InGaZnO4 with an amorphous structure, Ga atom (bonded to 4 O; 3.14 Å from the defect) at interstitial H (charge +1; as a hydroxyl; nearest metals In at 2.5 Å, In at 2.7 Å, Ga at 2.7 Å, Ga at 2.9 Å and In at 3.1 Å) | HSE06 on r2SCAN geometries (remark: such values missed their lab check; a learned potential made the glass) | nuclear quadrupole coupling constant C_Q of ⁷¹Ga 12.7 MHz